perovskite-phase SrTiO₃ with La occupying 1 of the Sr sites and Al occupying 1 of the Ti sites in 4 formula units (lowest arrangement found, (110) film clamped to the lattice of SrRuO3, space group P1, pseudocubic axes a ≤ b) was studied in r²SCAN+rVV10 (remark: not checked against measurements; functionals disagree on how polar it is; for one orientation of the dopants; its symmetry isn't settled; omits the quantum motion that keeps real SrTiO3 non-polar; includes local shifts around the defects), where its polar displacement parallel to a averaged over titanium sites equals 0.010 angstrom, its average polar displacement of Ti along b equals 0.002 angstrom and its mean polar displacement Δ_Ti along c equals 0.007 angstrom.
Within PBEsol, rutile TiO2 with 3 Sn for Ti in 8 formula units (one quasi-random cell, stress-free, space group C2, the ideal rutile cell's axes a ≤ b) (remark: not checked against measurements; functionals give different space groups; undoped rutile TiO2 comes out much too soft; includes local shifts around the defects) is found to have a polar displacement parallel to a averaged over titanium sites of 0.065 angstrom, an average polar displacement of Ti along b of 0.065 angstrom and a mean polar displacement Δ_Ti along c of 0.000 angstrom.
Within LDA, perovskite SrTiO3 with 1 Hf for Ti in 4 formula units ((110) film at +2% biaxial strain, space group P1, pseudocubic axes a ≤ b) (remark: not checked against measurements; for one orientation of the dopants; omits the quantum motion that keeps real SrTiO3 non-polar; includes local shifts around the defects) is found to have a polar displacement parallel to a averaged over titanium sites of 0.036 angstrom, an average polar displacement of Ti along b of 0.048 angstrom and a mean polar displacement Δ_Ti along c of 0.095 angstrom.
Within LDA, perovskite-type SrTiO₃ ((001) film at 0% biaxial strain, space group P1, pseudocubic axes a ≤ b) (remark: not checked against measurements; functionals disagree on how polar it is; its symmetry isn't settled; omits the quantum motion that keeps real SrTiO3 non-polar) is found to have a polar displacement parallel to a averaged over titanium sites of 0.011 angstrom, an average polar displacement of Ti along b of 0.010 angstrom and a mean polar displacement Δ_Ti along c of 0.003 angstrom.
Within r²SCAN+rVV10, TiO₂:N (rutile, 2 N_O and 1 V_O in 16 formula units) (lowest arrangement found, stress-free, space group Cm, the ideal rutile cell's axes a ≤ b) (remark: not checked against measurements; undoped rutile TiO2 comes out much too soft; includes local shifts around the defects) is found to have a polar displacement parallel to a averaged over titanium sites of 0.029 angstrom, an average polar displacement of Ti along b of 0.029 angstrom and a mean polar displacement Δ_Ti along c of 0.022 angstrom.
a TiO₂/HfO₂ superlattice (rutile phase, (001) stacking) (1 and 1 cation planes in turn, stress-free, space group Cmm2, the ideal rutile cell's axes a ≤ b) was studied in PBEsol (remark: not checked against measurements; its symmetry isn't settled; undoped rutile TiO2 comes out much too soft), where its polar displacement parallel to a averaged over titanium sites equals 0.000 angstrom, its average polar displacement of Ti along b equals 0.000 angstrom and its mean polar displacement Δ_Ti along c equals 0.230 angstrom.
Within LDA, Ti-site-substituted BaTiO₃ in the perovskite structure (2 Zr per 8 f.u.) (one quasi-random cell, stress-free, space group Cm, pseudocubic axes a ≤ b ≤ c) (remark: not checked against measurements; includes local shifts around the defects) is found to have a polar displacement parallel to a averaged over titanium sites of 0.065 angstrom, an average polar displacement of Ti along b of 0.065 angstrom and a mean polar displacement Δ_Ti along c of 0.160 angstrom.
rutile TiO2 with 1 Mg for Ti and 2 interstitial H in 8 formula units (lowest arrangement found, stress-free, space group Cm, the ideal rutile cell's axes a ≤ b) was studied in PBEsol (remark: not checked against measurements; undoped rutile TiO2 comes out much too soft; includes local shifts around the defects), where its polar displacement parallel to a averaged over titanium sites equals 0.088 angstrom, its average polar displacement of Ti along b equals 0.046 angstrom, its mean polar displacement Δ_Ti along c equals 0.000 angstrom and its ionic polarisation using formal charges equals 14.2 μC/cm².
TiO₂:Pb (rutile, 2 Pb_Ti + 2 V_O in 8 f.u.) (lowest arrangement found, stress-free, space group Cm, the ideal rutile cell's axes a ≤ b) was studied in PBEsol (remark: not checked against measurements; the rutile cell is probably only metastable; the rutile cell is partly reconstructed; undoped rutile TiO2 comes out much too soft; includes local shifts around the defects), where its polar displacement parallel to a averaged over titanium sites equals 0.020 angstrom, its average polar displacement of Ti along b equals 0.020 angstrom and its mean polar displacement Δ_Ti along c equals 0.104 angstrom.
Within PBEsol, Y-doped rutile TiO₂ with 2 Y replacing Ti and 1 O vacancy per 8 formula units (lowest arrangement found, (101) film clamped to the lattice of RuO2, space group P1, the ideal rutile cell's axes) (remark: not checked against measurements; the rutile cell is partly reconstructed; undoped rutile TiO2 comes out much too soft; includes local shifts around the defects) is found to have a polar displacement parallel to a averaged over titanium sites of 0.081 angstrom, an average polar displacement of Ti along b of 0.139 angstrom and a mean polar displacement Δ_Ti along c of 0.047 angstrom.
perovskite-phase CaTiO₃ with Y occupying 3 of the Ca sites and Al occupying 3 of the Ti sites in 8 formula units (one quasi-random cell, stress-free, space group P1, pseudocubic axes a ≤ b ≤ c) was studied in LDA (remark: not checked against measurements; the perovskite cell's tilts and polarity may come from its cation order; includes local shifts around the defects), where its polar displacement parallel to a averaged over titanium sites equals 0.003 angstrom, its average polar displacement of Ti along b equals 0.006 angstrom and its mean polar displacement Δ_Ti along c equals 0.016 angstrom.
Ti-site-substituted BaTiO₃ in the perovskite structure (3 Sn per 8 f.u.) (one quasi-random cell, stress-free, space group Cm, pseudocubic axes a ≤ b ≤ c) was studied in PBEsol (remark: not checked against measurements; includes local shifts around the defects), where its polar displacement parallel to a averaged over titanium sites equals 0.048 angstrom, its average polar displacement of Ti along b equals 0.104 angstrom and its mean polar displacement Δ_Ti along c equals 0.104 angstrom.
Within PBEsol, rutile TiO2 with 2 Al for Ti and 1 O vacancy in 8 formula units (lowest arrangement found, (100) film at +2% biaxial strain, space group P1, the ideal rutile cell's axes) (remark: not checked against measurements; undoped rutile TiO2 comes out much too soft; includes local shifts around the defects) is found to have a polar displacement parallel to a averaged over titanium sites of 0.045 angstrom, an average polar displacement of Ti along b of 0.051 angstrom and a mean polar displacement Δ_Ti along c of 0.064 angstrom.
Within r²SCAN+rVV10, perovskite-type CaTiO₃ ((001) film at +1% biaxial strain, space group P1, pseudocubic axes a ≤ b) (remark: not checked against measurements; functionals disagree on how polar it is) is found to have a polar displacement parallel to a averaged over titanium sites of 0.056 angstrom, an average polar displacement of Ti along b of 0.049 angstrom and a mean polar displacement Δ_Ti along c of 0.002 angstrom.
Within r²SCAN+rVV10, the rutile phase of TiO₂ ((101) film strained 25% of the way to the lattice of SnO2, space group P1, the ideal rutile cell's axes) (remark: not checked against measurements; its symmetry isn't settled; undoped rutile TiO2 comes out much too soft) is found to have a polar displacement parallel to a averaged over titanium sites of 0.000 angstrom, an average polar displacement of Ti along b of 0.000 angstrom, a mean polar displacement Δ_Ti along c of 0.000 angstrom and an ionic polarisation using formal charges of 0.1 μC/cm².
Within r²SCAN+rVV10, perovskite SrTiO3 with 4 Ba for Sr in 8 formula units (one quasi-random cell, (001) film at 0% biaxial strain, space group Cc, pseudocubic axes a ≤ b) (remark: not checked against measurements; for one orientation of the dopants; omits the quantum motion that keeps real SrTiO3 non-polar; includes local shifts around the defects) is found to have a polar displacement parallel to a averaged over titanium sites of 0.074 angstrom, an average polar displacement of Ti along b of 0.074 angstrom and a mean polar displacement Δ_Ti along c of 0.079 angstrom.
rutile TiO2 with 2 Al for Ti and 1 O vacancy in 8 formula units (lowest arrangement found, (101) film strained 50% of the way to the lattice of RuO2, space group P1, the ideal rutile cell's axes) was studied in LDA (remark: not checked against measurements; undoped rutile TiO2 comes out much too soft; includes local shifts around the defects), where its polar displacement parallel to a averaged over titanium sites equals 0.032 angstrom, its average polar displacement of Ti along b equals 0.030 angstrom, its mean polar displacement Δ_Ti along c equals 0.041 angstrom and its ionic polarisation using formal charges equals 11.1 μC/cm².
Ga/Cl co-substituted anatase TiO₂ with 2 Ga on the Ti sublattice and 2 Cl on the O sublattice per 8 f.u. (lowest arrangement found, stress-free, space group P21, the ideal anatase cell's axes a ≤ b) was studied in r²SCAN+rVV10 (remark: not checked against measurements; the anatase cell is probably only metastable; includes local shifts around the defects), where its polar displacement parallel to a averaged over titanium sites equals 0.002 angstrom, its average polar displacement of Ti along b equals 0.002 angstrom, its mean polar displacement Δ_Ti along c equals 0.000 angstrom and its ionic polarisation using formal charges equals 7.3 μC/cm².
anatase TiO2 with 1 Sc for Ti and 1 interstitial H in 16 formula units (lowest arrangement found, stress-free, space group Pm, the ideal anatase cell's axes a ≤ b) was studied in LDA (remark: not checked against measurements; includes local shifts around the defects), where its polar displacement parallel to a averaged over titanium sites equals 0.010 angstrom, its average polar displacement of Ti along b equals 0.000 angstrom, its mean polar displacement Δ_Ti along c equals 0.004 angstrom and its ionic polarisation using formal charges equals 0.7 μC/cm².
perovskite-phase BaTiO₃ with 1 barium substituted for titanium and 1 oxygen vacancy for every 8 formula units (lowest arrangement found, stress-free, space group Cm, pseudocubic axes a ≤ b ≤ c) was studied in LDA (remark: not checked against measurements; an anion lies between two sites, so this means little; its symmetry isn't settled; includes local shifts around the defects), where its polar displacement parallel to a averaged over titanium sites equals 0.025 angstrom, its average polar displacement of Ti along b equals 0.062 angstrom and its mean polar displacement Δ_Ti along c equals 0.288 angstrom.
Ca-doped rutile TiO₂ with 1 Ca replacing Ti and 1 O vacancy per 8 formula units (lowest arrangement found, stress-free, space group Cm, the ideal rutile cell's axes a ≤ b) was studied in LDA (remark: not checked against measurements; undoped rutile TiO2 comes out much too soft; includes local shifts around the defects), where its polar displacement parallel to a averaged over titanium sites equals 0.011 angstrom, its average polar displacement of Ti along b equals 0.011 angstrom, its mean polar displacement Δ_Ti along c equals 0.002 angstrom and its ionic polarisation using formal charges equals 0.8 μC/cm².
gallium- and tantalum-doped TiO₂ anatase (1 Ga and 1 Ta in place of titanium in 16 formula units) (lowest arrangement found, stress-free, space group Pmm2, the ideal anatase cell's axes a ≤ b) was studied in r²SCAN+rVV10 (remark: not checked against measurements; includes local shifts around the defects), where its polar displacement parallel to a averaged over titanium sites equals 0.000 angstrom, its average polar displacement of Ti along b equals 0.000 angstrom, its mean polar displacement Δ_Ti along c equals 0.002 angstrom and its ionic polarisation using formal charges equals 0.4 μC/cm².
perovskite-phase CaTiO₃ with La occupying 2 of the Ca sites and Sc occupying 2 of the Ti sites in 8 formula units (one quasi-random cell, stress-free, space group P1, pseudocubic axes a ≤ b ≤ c) was studied in PBEsol (remark: not checked against measurements; the perovskite cell's tilts and polarity may come from its cation order; functionals disagree on how polar it is; includes local shifts around the defects), where its polar displacement parallel to a averaged over titanium sites equals 0.041 angstrom, its average polar displacement of Ti along b equals 0.001 angstrom and its mean polar displacement Δ_Ti along c equals 0.046 angstrom.
Ti-site-substituted SrTiO₃ in the perovskite structure (5 Sn per 8 f.u.) (one quasi-random cell, stress-free, space group P1, pseudocubic axes a ≤ b ≤ c) was studied in LDA (remark: not checked against measurements; omits the quantum motion that keeps real SrTiO3 non-polar; includes local shifts around the defects), where its polar displacement parallel to a averaged over titanium sites equals 0.047 angstrom, its average polar displacement of Ti along b equals 0.045 angstrom and its mean polar displacement Δ_Ti along c equals 0.000 angstrom.